DFT results

formula, symmetry, case, functional, remark, theoretical band gap [eV], observed
wurtzite aluminum arsenide, "P6₃mc, hexagonal", -, r2SCAN+D3(BJ)-ATM, -, 2.13, "AlAs (zinc blende, F-43m): band gap = 2.2 eV (300 K)"
Li2PtGa, F-43m, "(110) surface, 4.2 Å film", DFT (PBEsol), -, 0.00, -
magnesium aluminum indium sulfide (Mg₂AlIn₃S₈), "R-3m, rhombohedral", -, hybrid DFT (HSE06), -, 2.57, -
cubic Heusler Mn3Ge, Fm-3m, -, DFT (PBEsol), doubtful, 0.00, "Mn3Ge (phase not stated): band gap = 0 eV (a metal, no gap)"